PbCd2Se2Te (P3m1) by PET-OMAD-S (machine-learned potential) → elastic constant C44 29.08 GPa, Poisson's ratio (Hill average) 0.319, longitudinal speed of sound in a polycrystal 3.353 km/s, transverse speed of sound in a polycrystal 1.728 km/s, elastic Debye temperature 195.1 K
Mo4AlGeC2 (P-6m2, hexagonal), +2.4% biaxial strain in (10-10), no Poisson relaxation by r²SCAN → mean distance to the nearest neighbour 2.290 Å, shortest distance from Mo to its first shell of neighbours 2.114 Å, longest distance from Mo to its first shell of neighbours 2.155 Å
MgScRhPt (P4/nmm, tetragonal) by HSE12s (remark: doubtful: it includes the strain energy of another functional's geometry) → energy relative to the F-43m order -6.593 meV/atom
HfPtS2Se2 (Cm, monoclinic) by optB88-vdW (remark: without LO-TO splitting) → highest zone-center phonon 351 cm-1
Na3CrH6 (C2/m) by PBEsol+SOC → largest spin moment on one atom 2.824 μB, largest orbital moment on one atom, in size 0.015 μB
NiFe2Se4 (C2/m, monoclinic), -0.75% equibiaxial strain in (001) by PET-OMat-S (machine-learned potential) → volume 16.4 Å³/atom
SrAsH (R3m), +0.75% biaxial strain in the (0001) plane by HSE06 → lattice constant a 4.805 Å, lattice constant c 10.16 Å, density 4.011 g/cm³, mean distance to the nearest neighbour 1.956 Å, shortest distance from As to its first shell of neighbours 1.544 Å, longest distance from As to its first shell of neighbours 1.544 Å
PtAu2Ni4 (Cmmm, orthorhombic) by PBEsol → volume 13.4 Å³/atom
BaRhRuSn2 (P4/nmm) by PBEsol (remark: doubtful: the k-mesh, or the interpolation on it, may be too coarse) → density of states within about 0.2 eV of the Fermi level 0.698 states/eV per atom
MnAl (P4/mmm, tetragonal), -1.5% uniaxial deformation along [001] by MS-PBEl → density of states within about 0.2 eV of the Fermi level 0.491 states/eV per atom, mean Fermi velocity 5.045 10⁵ m/s, spin polarisation near the Fermi level -41.66 %, largest spin moment on one atom 2.552 μB, energy relative to the unstrained cell 1.767 meV/atom, uniaxial stress, positive in tension -2.203 GPa [experiment: unstrained MnAl (τ, P4/mmm): ordered moment = 1.94 μB (for Mn)]
ZnAl4As4S (R3m, rhombohedral) by PBEsol → electron effective mass 0.16 m_e
In2GaN3 (P-4m2, tetragonal) by PBEsol → lowest optical phonon at the zone centre (negative if imaginary) 72.64 cm⁻¹
V4Mo3Ir (P4/mmm, tetragonal) by OFR2 → density of states within about 0.2 eV of the Fermi level 0.874 states/eV per atom
NaHgSe (C2/m, monoclinic) by HSE06 (remark: doubtful: it relaxed to a cell whose proportions differ from the given one's by over 8%) → volume 30.7 Å³/atom
Ge2H6O2S (Cmcm, orthorhombic) by HSE06+D3 → volume 14.4 Å³/atom
AgNi7 (R-3m, rhombohedral) by r²SCAN → magnetic moment 0.63 μB/atom